According to ωB97M-V/SMD//B3LYP-D4 with 12 explicit outer waters, the formation of [RuF2(H2O)4]⁺ from [RuF(H2O)5]²⁺ and F⁻ in water with loss of H2O (remark: this method missed its lab check; the method's mean absolute error on like measurements is 1.8 log units) has a log10 K_assoc at T = 25 °C of 1.7 and a standard Gibbs free energy of reaction at 25 °C of -9.5 kJ mol⁻¹.
According to DLPNO-CCSD(T)/CBS//B3LYP-D4 plus ωB97M-V/SMD solvation with no outer waters, [Al(HO2)(H2O)5]²⁺ + HO2⁻ = [Al(HO2)2(H2O)4]⁺ + H2O (aqueous) (ligand, in any protonation state: peroxide) (remark: the same calculation in ωB97M-V/SMD missed its lab check; the method's mean absolute error on like measurements is 9.5 log units) has a log10 K_assoc at T = 25 °C of 17.1.
At the PBE0-D3(BJ)/SMD//B3LYP-D4 with no outer waters level, the aqueous-phase conversion of [Co(H2O)6]³⁺ to [Co(C3H2O4)(H2O)4]⁺ by uptake of C3H2O4²⁻ and loss of 2 H2O (ligand, in any protonation state: malonate) (remark: the same calculation in ωB97M-V/SMD missed its lab check; the method's mean absolute error on like measurements is 8.8 log units) shows a log10 K_assoc at T = 25 °C of 31.7.
According to r²SCAN-D4/SMD//B3LYP-D4 with 12 explicit outer waters, the reaction [Zn(C3H4N2)(H2O)5]²⁺ + C3H4N2 ⇌ [Zn(C3H4N2)2(H2O)4]²⁺ + H2O in aqueous solution (ligand, in any protonation state: pyrazole) (remark: the same calculation in ωB97M-V/SMD missed its lab check; the method's mean absolute error on like measurements is 1.9 log units) has a log10 K_assoc at T = 25 °C of 1.0.
At the PBE0-D3(BJ)/SMD//B3LYP-D4 with no outer waters level, the aqueous equilibrium [Ce(H2O)8]³⁺ + SO4²⁻ ⇌ [Ce(SO4)(H2O)7]⁺ + H2O (ligand, in any protonation state: sulfate) (remark: the same calculation in ωB97M-V/SMD missed its lab check; the method's mean absolute error on like measurements is 8.8 log units) shows a log10 K_assoc at T = 25 °C of 11.7.
According to LC-ωPBE-D3(BJ)/SMD//B3LYP-D4 with no outer waters, the aqueous equilibrium [Au(H2O)2]⁺ + S2O3²⁻ ⇌ [Au(S2O3)(H2O)]⁻ + H2O (ligand, in any protonation state: thiosulfate) (remark: the same calculation in ωB97M-V/SMD missed its lab check; the method's mean absolute error on like measurements is 8.8 log units) has a log10 K_assoc at T = 25 °C of 26.1.
According to LC-ωPBE-D3(BJ)/SMD//B3LYP-D4 with no outer waters, the reaction [Cu(H2O)6]²⁺ + C6H4O2²⁻ ⇌ [Cu(C6H4O2)(H2O)2] + 4 H2O in aqueous solution (ligand, in any protonation state: catecholate) (remark: the same calculation in ωB97M-V/SMD missed its lab check; the method's mean absolute error on like measurements is 8.8 log units; a ligand is largely a radical, so the oxidation state is only formal) has a log10 K_assoc at T = 25 °C of 34.0.
At the r²SCAN-D4/SMD//B3LYP-D4 with no outer waters level, the aqueous equilibrium [In(H2O)6]³⁺ + C5H5N ⇌ [In(C5H5N)(H2O)5]³⁺ + H2O (ligand, in any protonation state: pyridine) (remark: the same calculation in ωB97M-V/SMD missed its lab check; the method's mean absolute error on like measurements is 8.8 log units) shows a log10 K_assoc at T = 25 °C of 4.3.
At the ωB97M-V/SMD//B3LYP-D4 with 12 explicit outer waters plus a DLPNO-CCSD(T) correction found without them level, the aqueous equilibrium [Ir(H2O)6]³⁺ + NH2OH ⇌ [Ir(NH2OH)(H2O)5]³⁺ + H2O (ligand, in any protonation state: hydroxylamine) (remark: the same calculation in ωB97M-V/SMD missed its lab check; the method's mean absolute error on like measurements is 2.3 log units) shows a log10 K_assoc at T = 25 °C of 12.3.
According to PBE0-D3(BJ)/SMD//B3LYP-D4 with no outer waters, the reaction of [Ni(H2O)6]²⁺ with C2H6O2 in water to give [Ni(C2H6O2)(H2O)4]²⁺ and 2 H2O (ligand, in any protonation state: ethylene glycol) (remark: the same calculation in ωB97M-V/SMD missed its lab check; the method's mean absolute error on like measurements is 8.8 log units) has a log10 K_assoc at T = 25 °C of 0.9.
At the r²SCAN-D4/SMD//B3LYP-D4 with no outer waters level, the reaction of [Au(H2O)2]⁺ with CH4N2S in water to give [Au(CH4N2S)(H2O)]⁺ and H2O (ligand, in any protonation state: thiourea) (remark: the same calculation in ωB97M-V/SMD missed its lab check; the method's mean absolute error on like measurements is 8.8 log units) shows a log10 K_assoc at T = 25 °C of 20.3.
At the ωB97M-V/SMD//B3LYP-D4 with no outer waters level, the aqueous-phase conversion of [In(H2O)6]³⁺ to [In(C7H3NO4)(H2O)4]⁺ by uptake of C7H3NO4²⁻ and loss of 2 H2O (ligand, in any protonation state: dipicolinate) (remark: this method missed its lab check; the method's mean absolute error on like measurements is 8.1 log units) shows a log10 K_assoc at T = 25 °C of 28.3 and a standard Gibbs free energy of reaction at 25 °C of -161.4 kJ mol⁻¹.
At the PBE0-D3(BJ)/SMD//B3LYP-D4 with 12 explicit outer waters level, the reaction [Ni(C2H3N3)(H2O)5]²⁺ + C2H3N3 ⇌ [Ni(C2H3N3)2(H2O)4]²⁺ + H2O in aqueous solution (ligand, in any protonation state: 1,2,4-triazole) (remark: the same calculation in ωB97M-V/SMD missed its lab check; the method's mean absolute error on like measurements is 2.2 log units) shows a log10 K_assoc at T = 25 °C of 2.6.
At the r²SCAN-D4/SMD//B3LYP-D4 with 12 explicit outer waters level, the aqueous equilibrium [InCl3(H2O)3] + Cl⁻ ⇌ [InCl4(H2O)2]⁻ + H2O (remark: the same calculation in ωB97M-V/SMD missed its lab check; the method's mean absolute error on like measurements is 1.9 log units) shows a log10 K_assoc at T = 25 °C of 1.3.
According to LC-ωPBE-D3(BJ)/SMD//B3LYP-D4 with no outer waters, the aqueous equilibrium [Ni(H2O)6]²⁺ + P2O7⁴⁻ ⇌ [Ni(P2O7)(H2O)4]²⁻ + 2 H2O (ligand, in any protonation state: pyrophosphate) (remark: the same calculation in ωB97M-V/SMD missed its lab check; the method's mean absolute error on like measurements is 8.8 log units) has a log10 K_assoc at T = 25 °C of 29.3.
According to ωB97M-V/SMD//B3LYP-D4 with no outer waters, [Ru(H2O)6]³⁺(aq) + CH2N5⁻(aq) ⇌ [Ru(CH3N5)(OH)(H2O)4]²⁺(aq) + H2O (ligand, in any protonation state: 5-aminotetrazolate) (remark: this method missed its lab check; the method's mean absolute error on like measurements is 8.1 log units) has a log10 K_assoc at T = 25 °C of 22.1 and a standard Gibbs free energy of reaction at 25 °C of -125.9 kJ mol⁻¹.
At the PBE0-D3(BJ)/SMD//B3LYP-D4 with 12 explicit outer waters level, the aqueous equilibrium [CrF(H2O)5]²⁺ + F⁻ ⇌ [CrF2(H2O)4]⁺ + H2O (remark: the same calculation in ωB97M-V/SMD missed its lab check; the method's mean absolute error on like measurements is 2.2 log units) shows a log10 K_assoc at T = 25 °C of 3.0.
According to r²SCAN-D4/SMD//B3LYP-D4 with no outer waters, the reaction [Co(H2O)6]²⁺ + NH2OH ⇌ [Co(NH2OH)(H2O)5]²⁺ + H2O in aqueous solution (ligand, in any protonation state: hydroxylamine) (remark: the same calculation in ωB97M-V/SMD missed its lab check; the method's mean absolute error on like measurements is 8.8 log units) has a log10 K_assoc at T = 25 °C of 2.6.
At the PBE0-D3(BJ)/SMD//B3LYP-D4 with no outer waters level, the aqueous equilibrium [Fe(H2O)6]³⁺ + C2H4NO2⁻ ⇌ [Fe(C2H4NO2)(H2O)4]²⁺ + 2 H2O (ligand, in any protonation state: acetohydroxamate) (remark: the same calculation in ωB97M-V/SMD missed its lab check; the method's mean absolute error on like measurements is 8.8 log units) shows a log10 K_assoc at T = 25 °C of 31.2.
According to ωB97M-V/C-PCM//B3LYP-D4 with no outer waters, the displacement of 2 H2O from [Cd(H2O)7]²⁺(aq) by CH2N5⁻(aq) to form [Cd(CH2N5)(H2O)5]⁺(aq) (ligand, in any protonation state: 5-aminotetrazolate) (remark: the same calculation in ωB97M-V/SMD missed its lab check) has a log10 K_assoc at T = 25 °C of 7.0.
At the ωB97M-V/C-PCM//B3LYP-D4 with no outer waters level, [Fe(H2O)6]³⁺(aq) + C6H4N3⁻(aq) ⇌ [Fe(C6H5N3)(OH)(H2O)4]²⁺(aq) + H2O (ligand, in any protonation state: benzotriazole) (remark: the same calculation in ωB97M-V/SMD missed its lab check) shows a log10 K_assoc at T = 25 °C of 28.5.
At the PBE0-D3(BJ)/SMD//B3LYP-D4 with no outer waters level, the aqueous complexation reaction [La(H2O)9]³⁺ + F⁻ = [LaF(H2O)8]²⁺ + H2O (remark: the same calculation in ωB97M-V/SMD missed its lab check; the method's mean absolute error on like measurements is 8.8 log units) shows a log10 K_assoc at T = 25 °C of 14.6.
At the r²SCAN-D4/SMD//B3LYP-D4 with no outer waters level, [Ga(H2O)6]^3+ + CH4N2S <=> [Ga(CH4N2S)(H2O)5]^3+ + H2O (aqueous) (ligand, in any protonation state: thiourea) (remark: the same calculation in ωB97M-V/SMD missed its lab check; the method's mean absolute error on like measurements is 8.8 log units) shows a log10 K_assoc at T = 25 °C of -1.0.
At the r²SCAN-D4/SMD//B3LYP-D4 with no outer waters level, the reaction of [Ni(H2O)6]²⁺ with C3H10N2 in water to give [Ni(C3H10N2)(H2O)4]²⁺ and 2 H2O (ligand, in any protonation state: 1,3-diaminopropane) (remark: the same calculation in ωB97M-V/SMD missed its lab check; the method's mean absolute error on like measurements is 8.8 log units) shows a log10 K_assoc at T = 25 °C of 14.1.